Crystal	System	Theory	Remark	Result
Se diffusion in the Σ9 symmetric tilt grain boundary of fcc Ag with (221) boundary plane and [1-10] tilt axis	-	RPBE	the same calculation in r2SCAN missed its lab check	Q = E_f + E_m along [1-10] (E_f = 0 if no defect must form) 0.45 eV; Q = E_f + E_m along [11-4] (E_f = 0 if no defect must form) 0.73 eV; activation energy in the easiest direction minus the bulk value -0.52 eV; Q_gb,min − Q_bulk + E_seg -0.80 eV
wurtzite GaN containing 8.33 at.% gadolinium relative to total cations	(0001) film at 0% biaxial strain, one quasi-random Ga44Gd4N48 cell, uniform polarization reversal through the layered hexagonal structure	r²SCAN+rVV10	this method missed its lab check; real films switch at far lower fields	homogeneous-switching coercive field from the path's steepest slope, forward 41.7 MV/cm; backward-switching intrinsic E_c, from the steepest gradient of the energy–polarization path 41.7 MV/cm
hydrogen interstitial in a-InGaZnO4	mean over 8 sites with 1 In + 1 Ga around the hydroxyl's O	hybrid DFT (HSE06)	a learned potential made the glass; not checked against measurements	lowest barrier for a single proton hop to another O in the +1 charge state 0.68 eV
interstitial H in amorphous Ga-Zn-O with an Ga/Zn atomic ratio of 1/2	156-atom sample no. 1, Fermi level at the conduction band minimum, against ½H2	DFT (r2SCAN)	a learned potential made the glass; not checked against measurements	E_form (q = +1, most stable site) -0.69 eV; lowest formation energy over sites at charge -1, considering only hydride configurations at -1 0.29 eV; defect formation energy at the lowest-energy site (q = -1, OH beside two trapped electrons) 0.32 eV
gaseous SeH(iPr)	name: hydrido(isopropyl)selenium	r²SCAN-D4//ωB97X-D3(BJ)	not checked against measurements	AIE 8.51 eV
monoclinic (P21/c) HfO2 with La on 3.12% of the cation sites and F on 1.56% of the anion sites	stress-free, one quasi-random Hf31LaO63F cell	DFT-LDA	not checked against measurements	direction-averaged optical permittivity 4.95
a Si dangling bond (backed by three N) near the interface of SiO2 on Si3N4	2.0 Å into the amorphous Si3N4 from interface 1, total charge 0, reaction: Si-H → bare Si + H on a nearby anion	r²SCAN + harmonic transition-state theory	one path at one site in one model; the products have a lower arrangement; only H's modes are counted; no tunnelling; not checked against measurements	k_H/k_D for the reverse reaction at 125 °C 3.8; k_H/k_D for the reverse reaction at 400 °C 2.4
Sc-doped layered hexagonal GaN (25% of cation sites, layers held flat)	clamped to the wurtzite phase's (0001) plane at +1% biaxial strain, one quasi-random Ga36Sc12N48 cell	r²SCAN+rVV10	not checked against measurements	lattice parameter a 3.300 Å; lattice parameter c 4.802 Å